Simulation summary

r2SCAN+U+rVV10 predicts that AuMnCl₄ (No. 15) has a me* at 12° from [101̄] of 4.3 m_e, a me* at 19° from [101] of 9.1 m_e and an electron effective mass along b of 12 m_e.

r2SCAN+rVV10 gives In₂CdBaCl₆ (No. 148) an energy above the ground-state hull of 83 meV per atom, a cohesive energy per atom of 3.34 eV atom⁻¹ and a density ρ of 3.71 g/cm3.

r²SCAN predicts that GaCu₄Sc₅ (No. 123) has a Vzz at the Ga nucleus of -3.83 ×10²¹ V/m², an EFG asymmetry parameter η at the Ga site of 0.00, a Ga quadrupolar coupling magnitude of 15.8 MHz and a highest Ga NQR frequency of 7.92 MHz.

r²SCAN predicts that RhLa₂Ca (No. 166) has an intensity reflection coefficient at 450 nm of 41 %, an intensity reflection coefficient at 550 nm of 44 %, an intensity reflection coefficient at 633 nm of 47 % and an intensity reflection coefficient at 650 nm of 48 %.